Computed values

r2SCAN+rVV10 gives Ru3NbTaHf (P4mm) a formation energy of -0.47 eV/atom.

HSE06 gives antiperovskite InCo3N a formation energy of 0.04 eV/atom.

PET-OMat-S (machine-learned potential) gives Ti2Nb2CN (Pm) a formation energy of -0.88 eV/atom.

LDA gives ScAlF6 (Fm-3m) a formation energy of -3.99 eV/atom.

HSE06 gives NbHfCN (R3m) a formation energy of -1.20 eV/atom.

LAK predicts that Ga4BSb5 (Imm2) (remark: doubtful: it includes the strain energy of another functional's geometry) has a formation energy of -0.07 eV/atom.

PBEsol gives AlIn3N3Sb (R3m) a formation energy of -0.09 eV/atom.

PBEsol gives Sc2TeS (P6_3/mmc) a formation energy of -1.68 eV/atom.

r²SCAN gives HgZnSe2 (P63mc) a formation energy of -0.51 eV/atom.

rMS-RPBEl gives Li2CsSb (Pmmn) (remark: doubtful: the cell isn't fully relaxed) a formation energy of -0.56 eV/atom.

PET-OMat-S (machine-learned potential) gives InRb2CsCl6 (R3) a formation energy of -1.83 eV/atom.

r2SCAN+SOC predicts that CuTi3 (Pm-3n) has a formation energy of -0.06 eV/atom.